Computed values

Ta5Sb (P2/m) was studied in DFT-HSE06, where its DOS within ~0.2 eV of E$_{F}$ equals 0.518 states/eV per atom. CaPt$_{2}$GeSi (No. 129) was studied in DFT-HSE06, where its DOS within ~0.2 eV of E$_{F}$ equals 0.347 states/eV per atom. NiAl$_{2}$ (No. 12) (biaxial ε$_{∥}$ = -1.5%, (100) plane) was studied in DFT-r2SCAN, where its DOS within ~0.2 eV of E$_{F}$ equals 0.397 states/eV per atom, its elastic strain energy equals 5.179 meV atom⁻¹ and its average in-plane normal stress (+ tensile, − compressive) equals -3.985 GPa. Nb$_{5}$MoCo$_{4}$ (No. 123) was studied in DFT-r2SCAN, where its DOS within ~0.2 eV of E$_{F}$ equals 1.115 states/eV per atom. Within MS-PBEl, Zr$_{6}$IrSb$_{2}$ (No. 189) (biaxial ε$_{∥}$ = +1.2%, (0001) plane) is found to have a DOS within ~0.2 eV of E$_{F}$ of 0.687 states/eV per atom. Pd$_{5}$AuBi$_{4}$ (No. 71) (sheared by +2.25% between the [010] and [001] axes) was studied in rev-vdW-DF2, where its DOS within ~0.2 eV of E$_{F}$ equals 0.469 states/eV per atom. In$_{2}$AsP (No. 123) (sheared by +0.75% between the [001] and [110] axes) was studied in DFT-HSE06, where its DOS within ~0.2 eV of E$_{F}$ equals 0.428 states/eV per atom. Within rev-vdW-DF2, B2 ZnZr is found to have a DOS within ~0.2 eV of E$_{F}$ of 0.306 states/eV per atom and a mean carrier speed at the Fermi energy of 3.242 10⁵ m/s. V5MnOs4 (P4/mmm) (on the lattice of V5MnFe4) was studied in DFT-HSE06, where its DOS within ~0.2 eV of E$_{F}$ equals 0.899 states/eV per atom. BaSrNb$_{2}$O$_{6}$ (No. 225) was studied in optB88-vdW, where its DOS within ~0.2 eV of E$_{F}$ equals 0.246 states/eV per atom. Within DFT-PBEsol, BaCa$_{3}$Sn$_{2}$Sb$_{4}$ (No. 5) (at 2 gigapascals) is found to have a DOS within ~0.2 eV of E$_{F}$ of 0.377 states/eV per atom. VTa$_{2}$SiC$_{4}$ (No. 160) was studied in DFT-PBEsol, where its DOS within ~0.2 eV of E$_{F}$ equals 0.365 states/eV per atom.